Computed values

Crystal	Space group	Functional	Theoretical bandgap [eV]
TiNbRu2 intermetallic	Cmcm, #63	r2SCAN+SOC	0.00